| Formula | Space group | Method | Remark | Net magnetic moment [μB/atom] |
|---|---|---|---|---|
| Cs3 I1 O5 | P4/nmm, no. 129 | r²SCAN | - | 0.00 |
| As2 Er3 Te1 | P-3m1, no. 164 | r²SCAN+rVV10 | 4f moments left out | 0.00 |
| Ag2 Be1 Ge1 S4 | I-4, no. 82 | r²SCANh | - | 0.00 |
| Cu5 Fe1 O8 | F-43m, no. 216 | r²SCAN+U+rVV10 | - | 0.21 |